Simulation summary

When LaN2 in C2/c is calculated with r2SCAN, the hyperbolic spectral bandwidth Δ(ħω) is 1.07 eV and the mean imaginary part of the interband dielectric function from 800 to 2500 nm is 3.4.

When trigonal Nb3V2W4 in P-3m1 is calculated with r2SCAN, the hyperbolic spectral bandwidth Δ(ħω) is 0.00 eV and the mean imaginary part of the interband dielectric function from 800 to 2500 nm is 38.

When Zr2NbGa in P4/mmm is calculated with r2SCAN, the hyperbolic spectral bandwidth Δ(ħω) is 0.00 eV and the mean imaginary part of the interband dielectric function from 800 to 2500 nm is 42.

When hexagonal Sc3Cu2Ag3 in P-62m is calculated with r2SCAN, the hyperbolic spectral bandwidth Δ(ħω) is 0.00 eV and the mean imaginary part of the interband dielectric function from 800 to 2500 nm is 41.

When rhombohedral ordered Ga0.4Al0.6 in R-3m is calculated with r2SCAN, the hyperbolic spectral bandwidth Δ(ħω) is 0.00 eV and the mean imaginary part of the interband dielectric function from 800 to 2500 nm is 68.

We ran r2SCAN on tetragonal IrCuZn2 in P4/mmm and found that its hyperbolic spectral bandwidth Δ(ħω) is 0.00 eV and its mean imaginary part of the interband dielectric function from 800 to 2500 nm is 33.

We ran r2SCAN on tetragonal BaNiPtGe2 in I-4m2 and found that its hyperbolic spectral bandwidth Δ(ħω) is 0.00 eV and its mean imaginary part of the interband dielectric function from 800 to 2500 nm is 19.

When tetragonal PrAu2Al2 in P4/nmm is calculated with r2SCAN, the hyperbolic spectral bandwidth Δ(ħω) is 0.00 eV and the mean imaginary part of the interband dielectric function from 800 to 2500 nm is 29.

We ran r2SCAN on Fe2NiGa in I4/mmm and found that its hyperbolic spectral bandwidth Δ(ħω) is 0.00 eV and its mean imaginary part of the interband dielectric function from 800 to 2500 nm is 28.

We ran r2SCAN on orthorhombic Sc2Au4Al3 in Cmce and found that its hyperbolic spectral bandwidth Δ(ħω) is 0.00 eV and its mean imaginary part of the interband dielectric function from 800 to 2500 nm is 52.

We ran r2SCAN on Ni2RhSe2 in P-1 and found that its hyperbolic spectral bandwidth Δ(ħω) is 0.00 eV and its mean imaginary part of the interband dielectric function from 800 to 2500 nm is 48.

When tetragonal CaAu4Al2 in I4/mmm is calculated with r2SCAN, the hyperbolic spectral bandwidth Δ(ħω) is 0.00 eV and the mean imaginary part of the interband dielectric function from 800 to 2500 nm is 41.